Computed values

Task: estimate the r2SCAN molecular dynamics result for the recoil ejection of HfCl from the surface of reconstructed clean monoclinic HfO₂(001) in which each replaced O then gave way to 2 Cl, at 2.8 per nm² (kick along the outward normal to the group HfCl as a whole, which has 3 Hf-O and 1 Hf-Cl bonds to the surface and whose Hf lies 2.27 Å below the highest atom, 1.06 nm² cell at 0 K, one trajectory after a recoil of 12.06 eV) (remark: may be off, as the trajectory didn't conserve energy well).
Answer: polar ejection angle θ of HfCl₂O at the moment of escape 42 degrees, E_∥ of HfCl₂O as it clears the surface 0.75 eV, ro-vibrational KE of HfCl₂O upon detachment from the surface 0.74 eV, E_k(slab) when the HfCl₂O gets clear of the surface 1.86 eV and largest substrate-atom displacement u_max at the instant the emitted HfCl₂O gets clear 0.74 Å

Task: estimate the ωB97M-V//ωB97X-D3(BJ) result for the gas-phase dissociation MgCp(iPr)⁺ → Mg(iPr)⁺ + Cp (remark: not checked against measurements).
Answer: dissociation energy at 0 K 2.58 eV

Q: What does harmonic transition-state theory on rev-vdW-DF2 give for the reaction Al(C2H5)2* + ZrBr4* → Al(C2H5)2Br* + ZrBr3* on Al-terminated D023-ZrAl3(110) (remark: this method missed its lab check on barriers; a reactant or product has no intact minimum)?
A: The log10 of the reverse rate constant in s⁻¹ at 300 °C, per site at unit coverages is 10.9.

Q: What does transition-state theory on RPBE//r2SCAN+rVV10 give for the reaction O-SiH3* + MeNH2 → O-SiH2(NHMe)* + H2 (co-reactant's ligand exchange; following O-H* + SiH3(NiPr2) → O-SiH3* + HNiPr2; the grafted Si is bonded to one O of the surface) on α-cristobalite SiO2(101) with 4.9 single silanols per nm² (1.63 nm² cell) (remark: r2SCAN+rVV10 missed its lab check on barriers; a higher saddle may lie on the way)?
A: The log_10 r for barrier crossing from the gas phase (r in s⁻¹ per unoccupied site, p = 1 Torr, T = 100 °C) is -13.3, the log_10 r for barrier crossing from the gas phase (r in s⁻¹ per unoccupied site, p = 1 Torr, T = 200 °C) is -10.6, the log_10 r for barrier crossing from the gas phase (r in s⁻¹ per unoccupied site, p = 1 Torr, T = 300 °C) is -8.9, the log_10 r for barrier crossing from the gas phase (r in s⁻¹ per unoccupied site, p = 1 Torr, T = 400 °C) is -7.7, the log10 k for the surface reaction of the adsorbed reactant (k in s⁻¹, 100 °C) is -6.0 and the log10 k for the surface reaction of the adsorbed reactant (k in s⁻¹, 200 °C) is -2.6.

Task: estimate the BEEF-vdW on rev-vdW-DF2 geometries result for an ordered monolayer of the thiol C11H22S (R-SH → RS* + ½ H2, R = undec-10-enyl) on bare (110)-oriented RuAl surface (remark: this kind of calculation missed its lab check; r2SCAN+rVV10's magnetism here may be an artefact).
Answer: grafting density giving the lowest per-molecule energy (of 3.19, 3.99 and 5.32) 3.99 molecules/nm²

Task: estimate the HSE result for Si on Ge's site next to interstitial O in diamond-cubic Ge (Fd-3m) (in its lowest form at each charge).
Answer: change in defect formation energy at -1.5% volumetric strain under hydrostatic deformation, charge state 0 77 meV, change in defect formation energy at +1.5% volumetric strain under hydrostatic deformation, charge state 0 -75 meV, strain-induced change in formation energy of the defect in charge state 0, most favourable orientation, (001) biaxial strain of -2% 127 meV, strain-induced change in formation energy of the defect in charge state 0, most favourable orientation, (001) biaxial strain of +2% -135 meV, E_form(ε = -1%) − E_form(ε = 0), uniaxial σ ∥ [110], q = 0, lowest-energy orientation -12 meV and E_form(ε = +1%) − E_form(ε = 0), uniaxial σ ∥ [110], q = 0, lowest-energy orientation -78 meV

Q: What does transition-state theory with Eckart tunneling on ωB97M-V//ωB97X-D3(BJ) give for the gas-phase abstraction Cu(iPr-amd) + O → Cu(CH3CH(CH3)NC(CH3)NC(CH3)CH3) + OH (iPr-amd: N,N'-diisopropylacetamidinate) (remark: not checked against measurements; in ωB97M-V at 300 °C it's limited by collisions, so only an upper bound; overstated, as the saddle lies below the reactants; the pair may be trapped as a complex)?
A: The common logarithm of the high-pressure limiting rate coefficient in cm³ molecule⁻¹ s⁻¹ at 100 °C is -9.2, the common logarithm of the high-pressure limiting rate coefficient in cm³ molecule⁻¹ s⁻¹ at 200 °C is -9.2, the common logarithm of the high-pressure limiting rate coefficient in cm³ molecule⁻¹ s⁻¹ at 300 °C is -9.1 and the common logarithm of the high-pressure limiting rate coefficient in cm³ molecule⁻¹ s⁻¹ at 400 °C is -9.1.

Task: estimate the RPBE + harmonic transition-state theory on rescaled r2SCAN geometries and vibrations result for bromine diffusing interstitially in cubic Al (Fm-3m, cubic) (under 1 bar of Br2, as if the solution stayed dilute and no compound formed) (remark: not checked against measurements; the small cell strains the interstitial, raising its energy; the small cell strains the saddle, raising its energy; the barrier differs much at the rougher settings that chose the path).
Answer: log10 permeability in atoms/(m·s) at 100 °C -47.0, log10 permeability in atoms/(m·s) at 400 °C -18.0 and log10 permeability in atoms/(m·s) at 800 °C -4.5

Q: What does r2SCAN+rVV10 on rescaled rev-vdW-DF2 geometries give for one Ag atom filling a monovacancy 3.0 Å beneath the Mo(100) surface (remark: the same calculation in rev-vdW-DF2 missed its lab check on pure metals)?
A: The substitutional energy of Ag at the Mo site (μ_Ag and μ_Mo from the pure solids) is 2.10 eV and the E_segr from a like site at 4.6 Å depth to this site (negative if exothermic) is -0.07 eV.

Q: What does HSE06 on r2SCAN geometries give for a Zn atom (bonded to 4 O; to 5 O without the defect; 2.74 Å from the defect) at an O vacancy with one H 2.5 Å away (charge -1; as H on metal; the missing O was bonded to 2 In, 1 Ga and 1 Zn; the metals nearest to the vacant site are In at 1.8 Å, In at 1.9 Å, In at 2.7 Å, In at 3.3 Å and Ga at 3.6 Å) in amorphous In-Ga-Zn oxide (In:Ga:Zn = 5:1:3) (remark: such values missed their lab check; a learned potential made the glass; it may ionize in a larger cell; metals trap two of the electrons, and in HSE06 such forms are almost never as stable as charge +1; the sign means little, as η is near 1)?
A: The ⁶⁷Zn NQCC (C_Q) is -20.8 MHz.

Q: What does G0W0@ωB97X-D3(BJ)//ωB97X-D3(BJ) give for gaseous SiO2 (name: silicon dioxide)?
A: The binding energy of the occupied level numbered 1 from the HOMO, degenerate sets counted once is 12.8 eV, the binding energy of the occupied level numbered 2 from the HOMO, degenerate sets counted once is 14.0 eV, the binding energy of the occupied level numbered 3 from the HOMO, degenerate sets counted once is 14.1 eV and the binding energy of the occupied level numbered 4 from the HOMO, degenerate sets counted once is 16.2 eV.

Task: estimate the HSE result for substitutional zinc on the silicon site (Zn(Si)) in zincblende SiC (3C polytype, charge 0, spin 1, about C3v symmetry, nucleus: C with 4 Si at 1.88 to 1.89 Å, 2.95 Å from the atom with the most spin, mean of 3 alike).
Answer: ¹³C Fermi contact term a 3.15 MHz, axial component b of the carbon-13 hyperfine tensor (A∥ = a + 2b) 1.75 MHz, integrated spin magnetization in the atom's Voronoi volume 0.029 electrons, net s-electron spin within the atom's projector augmented-wave sphere 0.002 electrons and p-projected spin magnetization within the atom's PAW sphere 0.018 electrons